First-principles data

Calculations on EuGa$_{3}$Al in I4mm (+0.8% [001] uniaxial strain) with DFT-PBE yield a largest local magnetic moment (spin contribution) of 6.556 μ_B, a strain energy of 0.262 meV/atom and a σ (uniaxial, tension positive) of 0.643 GPa.
With DFT (LDA), we obtain for LiCrNbO$_{4}$ in Imma a largest local magnetic moment (spin contribution) of 2.034 μ_B.
With PBE+U, we obtain for a 2D sheet of VSSe (under an in-plane biaxial strain of -0.5%) a largest local magnetic moment (spin contribution) of 1.302 μ_B, a strain energy of 0.522 meV/atom and an average in-plane stress (tensile positive) of -0.496 N/m.
In the lab, unstrained NiS (NiAs type, P63/mmc) shows an ordered moment of 1.66 μB (for Ni, 4.2 K, neutron diffraction). Calculations on NiS (nickel monosulfide) in Fm$\bar{3}$m (+3% [111] uniaxial strain) with DFT-PBE yield a largest local magnetic moment (spin contribution) of 0.375 μ_B, a strain energy of 3.221 meV/atom and a σ (uniaxial, tension positive) of 2.645 GPa.